Simulation summary

| formula | symmetry | system | functional | remark | result |
|---|---|---|---|---|---|
| AsGa$_3$In$_2$P$_4$ | Imm2, orthorhombic | (100) surface, 6.0 Å slab | PBEsol | - | computed bandgap energy 0.22 eV |
| AlCu$_3$Nb$_2$ | P6$_3$/mmc, hexagonal | $\mathrm{Zr_{Nb}}$, 1 out of 12 | PET-OMat-S (machine-learned potential) | - | substitution energy -0.27 eV |
| AuInLa | Pnma, orthorhombic | - | BEEF-vdW | doubtful: it includes the strain energy of another functional's geometry | formation energy from the elements -0.67 eV/atom |
| Ir$_2$MoTa | P4/mmm, tetragonal | neutral $\mathrm{V_{Ir}}$, 32-atom simulation cell, with respect to the elemental phases | PBEsol | - | defect formation energy 3.81 eV |
| AsCs$_4$I | R-3m, rhombohedral | neutral $\mathrm{V_{Cs}}$ (next to 1 As), 24-atom simulation cell, with respect to the elemental phases | PBEsol | - | defect formation energy 0.95 eV |
| MgTi2C | R-3m | - | PBEsol | - | density of states within about 0.4 eV of the Fermi energy 0.591 states/eV per atom |
| Al$_2$Ti | C2/m, monoclinic | $\mathrm{Cd_{Ti}}$, 1 out of 18 | r2SCAN | - | density of states within about 0.4 eV of the Fermi energy 0.443 states/eV per atom |
| NbTi5C6 | C2/m | (010) surface, 13.8 Å film | HSE06 | - | workfunction 3.80 eV |
| I$_2$S$_2$Ti | C2/m, monoclinic | 2D sheet, 1-layer-thick film | rVV10 | - | energy of cleavage 0.27 J/m^2 |
| L10 manganese aluminum | - | $\mathrm{Nb_{Al}}$, Nb doping level: 25% | LAK | - | density of states within about 0.4 eV of the Fermi energy 0.386 states/eV per atom; DOS spin polarization near E$_F$ 1.63 %; net μ$_{spin}$ per cell 12.3 Bohr magnetons; maximum site-projected spin moment 3.612 Bohr magnetons |
| CoCuSe$_4$Ti | Imma, orthorhombic | - | PET-OMat-S (machine-learned potential) | - | atomic volume 19.6 Å³ per atom |
| Mn2CoPtNi2Al2 | P-4m2 | neutral Al-on-Pt antisite, 32-atom cell | optPBE-vdW | - | density of states within about 0.4 eV of the Fermi energy 0.539 states/eV per atom; DOS spin polarization near E$_F$ 1.85 %; net μ$_{spin}$ per cell 32.07 Bohr magnetons; maximum site-projected spin moment 3.160 Bohr magnetons |
| HOSeY | P2$_1$/m, monoclinic | - | HISS | - | computed bandgap energy 3.46 eV |
| In$_3$Ti | I4/mmm, tetragonal | (100) surface, 4.2 Å slab | HISS | - | computed bandgap energy 0.00 eV |
| rock salt yttrium monosulfide | Fm-3m, cubic | $\mathrm{Te_{S}}$, 1 out of 16 | r2SCAN | - | density of states within about 0.4 eV of the Fermi energy 0.455 states/eV per atom |
| Co$_4$Ge$_2$Hf$_3$Si$_2$ | Immm, orthorhombic | - | PET-OMat-S (machine-learned potential) | - | atomic volume 14.3 Å³ per atom |
| LaRuNiGa2 | P4/nmm | (100) surface, 8.7 Å film | LDA | doubtful: it includes the strain energy of another functional's geometry | surface energy 1.54 J/m^2 |
| Ga4 S1 Se1 Te4 | Cm | - | r2SCANh | - | computed bandgap energy 2.21 eV |
| alpha-Sn | Fd-3m | Ir substituting for Sn, 1 in 32 | rVV10 | doubtful: it includes the strain energy of another functional's geometry | substitution energy 1.02 eV |
| Ag$_2$PdSn | P-6m2, hexagonal | (11-20) surface, 6.0 Å slab | r2SCAN | - | computed bandgap energy 0.00 eV |
| In4As3Sb | P-4m2 | neutral Sb vacancy, 32-atom cell, from the pure elements | PBEsol | doubtful | defect formation energy 2.05 eV |
| CaMgScIn | F-43m | Zr substituting for Sc, 1 in 8 | PBEsol | - | density of states within about 0.4 eV of the Fermi energy 0.702 states/eV per atom |
| W4Te7S | Pm | - | vdW-DF2 | doubtful: it includes the strain energy of another functional's geometry | formation energy from the elements 0.18 eV/atom |
| zinc blende mercuric telluride | - | $\mathrm{Ge_{Te}}$, 1 out of 27 | LDA | doubtful: it includes the strain energy of another functional's geometry | substitution energy 1.36 eV |